gas-phase reaction [Zn(vinyl)2]2 → 2 Zn(vinyl)2 | r2SCAN-D4//PBE0-D3(BJ) (remark: not checked against measurements; the dimer is a loose pair) | dissociation enthalpy at 298 K: 47.9 kJ/mol
gas-phase reaction [MoH5]2 → 2 MoH5 | r2SCAN-D4//PBE0-D3(BJ) (remark: not checked against measurements) | dissociation enthalpy at 298 K: 316.3 kJ/mol
the gas-phase reaction [SnF4]2 → 2 SnF4 | ωB97M(2)//PBE0-D3(BJ) | dissociation enthalpy at 298 K: 71.4 kJ/mol
gas-phase reaction [In(OiPr)3]2 → 2 In(OiPr)3 | r2SCAN-D4//PBE0-D3(BJ) (remark: not checked against measurements) | dissociation enthalpy at 298 K: 220.4 kJ/mol
the gas-phase reaction [BMe2(OMe)]2 → 2 BMe2(OMe) | r2SCAN-D4//PBE0-D3(BJ) (remark: not checked against measurements) | dissociation enthalpy at 298 K: 19.3 kJ/mol
gas-phase reaction [Mo(OEt)5]2 → 2 Mo(OEt)5 | ωB97M(2)//PBE0-D3(BJ) (remark: not checked against measurements; a ground state's spin is unsure) | dissociation enthalpy at 298 K: 143.9 kJ/mol
gas-phase reaction [GaH2(OEt)]2 → 2 GaH2(OEt) | ωB97M(2)//PBE0-D3(BJ) (remark: not checked against measurements) | dissociation enthalpy at 298 K: 193.5 kJ/mol
gas-phase reaction Ru2Cl4(CO)6 → 2 RuCl2(CO)3 | PBE0-D3(BJ) (remark: not checked against measurements) | enthalpy of dissociation at 298 K: 196.2 kJ/mol | entropy change of the reaction at 298 K and 1 bar: 216 J/(mol K)
gas-phase reaction Mo2O4Br4 → 2 MoO2Br2 | optB88-vdW//PBE0-D3(BJ) (remark: not checked against measurements) | enthalpy of dissociation at 298 K: 22.8 kJ/mol
gas-phase reaction [Sr(OEt)2]2 → 2 Sr(OEt)2 | ωB97M(2)//PBE0-D3(BJ) (remark: not checked against measurements) | dissociation enthalpy at 298 K: 247.2 kJ/mol
gas-phase reaction [GaH2(NMe2)]2 → 2 GaH2(NMe2) | CCSD(T)//PBE0-D3(BJ) (remark: not checked against measurements) | dissociation enthalpy at 298 K: 195.6 kJ/mol
gas-phase reaction Mo2O4Cl4 → 2 MoO2Cl2 | ωB97M(2)//PBE0-D3(BJ) (remark: not checked against measurements) | enthalpy of dissociation at 298 K: 24.7 kJ/mol